Computed values

Task: estimate the r2SCAN on r2SCAN+rVV10 geometries result for a surface Ge atom (bonded to 3 Ge, and to C of the adsorbate; 0.4 Å below the adsorbate-free surface's top heavy atom) beside reacted GaMe3 (split into C2H6Ga (on Ge) and CH3 (on Ge)) on bare Ge(100), with buckled dimers (p(2×2)) (coverage 0.78 per nm²) (remark: other products may be lower).
Answer: ground-state Bader charge of Ge 0.40 e and atoms-in-molecules (AIM) charge on Ge with the core vacancy present and its charge counted 0.07 e